1. In2AlNAs2 (P3m1): rSCAN E_form -0.32 eV/atom
2. MgAg2Cu intermetallic (I4/mmm): PET-OMAD-S (machine-learned potential) E_form -0.09 eV/atom
3. BaPdAgGa (R3m): WC E_form -0.49 eV/atom
4. Mg2Cd2Hg2Te5S (C2): r2SCAN E_form -0.66 eV/atom